DFT results

hafnium(III) nitride (HfN) [Fm-3m, cubic], Si-for-N substitution (Si_N), chemical potentials bounded by the elemental phases or spontaneous vacancy formation, competing compounds not considered; optB86b-vdW on r²SCAN geometries (remark: not checked against measurements); dissolution energy of Si from bulk Si (Hf-rich) 2.50 eV; dissolution energy of Si from bulk Si (N-rich) 4.16 eV